Calculated properties

## ordered Mg0.5Hg0.5Sb (0 1 0) (space group P21/c, no. 14)
DFT (r2SCAN) results
γ_surf: 0.34 J/m²